DFT results

Q: What does ωB97X-D3(BJ) give for the TS of the protolysis GeCl<sub>4</sub>(g) + H<sub>2</sub>O<sub>2</sub>(g) → GeCl<sub>3</sub>OOH(g) + HCl(g) (singlet PES)?
A: The interatomic distance R(Ge-Cl) of the cleaving bond is 2.63 Å, the Mayer bond order for the Ge-Cl bond being cleaved is 0.48, the interatomic distance R(H-O) of the cleaving bond is 1.17 Å, the Mayer bond order for the H-O bond being cleaved is 0.49, the length of the developing germanium–oxygen bond is 1.92 Å and the Mayer bond order between the bond-forming Ge and O atoms is 0.73.

Q: What does ωB97X-D3(BJ) give for the TS of the protolysis GeCl<sub>4</sub>(g) + PH<sub>3</sub>(g) → GeCl<sub>3</sub>PH<sub>2</sub>(g) + HCl(g) (singlet PES)?
A: The interatomic distance R(Ge-Cl) of the cleaving bond is 2.95 Å, the Mayer bond order for the Ge-Cl bond being cleaved is 0.28, the interatomic distance R(H-P) of the cleaving bond is 1.49 Å, the Mayer bond order for the H-P bond being cleaved is 0.71, the length of the developing germanium–phosphorus bond is 2.30 Å and the Mayer bond order between the bond-forming Ge and P atoms is 0.86.